First-principles data

crystal & space group & theory & lowest zone-center optical phonon frequency (negative if imaginary) [cm⁻¹] \\
\hline
Sn$_2$ZrSe$_6$ & #148 & optB88-vdW & -38.56 \\